crystal; system; functional; remark; result
wurtzite-structure GaN containing 12.5 at.% magnesium and 4.17 at.% tungsten relative to total cations; stress-free, one quasi-random Ga40Mg6W2N48 cell; LDA; not checked against measurements; "cell parameter a 3.191 Å; cell parameter c 5.155 Å"
AlN in the NaCl (B1) structure containing 8.33% gallium and 8.33% yttrium on the metal sites; stress-free, one quasi-random Al40Ga4Y4N48 cell; r²SCAN; not checked against measurements; cell parameter a 4.152 Å
AlN in the flat-layer P6_3/mmc-type hexagonal structure (planarity imposed), 8.33% of cation sites occupied by Y; clamped to the wurtzite phase's (0001) plane at -2% biaxial strain, one quasi-random Al44Y4N48 cell; r2SCAN+rVV10; not checked against measurements; "cell parameter a 3.103 Å; cell parameter c 4.668 Å"
Y/Mo co-substituted Pca2₁ Hf0.5Zr0.5O2 (Y on 12.5% of cation sites, Mo on 6.25% of cation sites); stress-free, one quasi-random Hf13Zr13Y4Mo2O64 cell; PBEsol; not checked against measurements; "cell parameter a 5.279 Å; unit-cell dimension along the b axis 5.068 Å; cell parameter c 5.087 Å"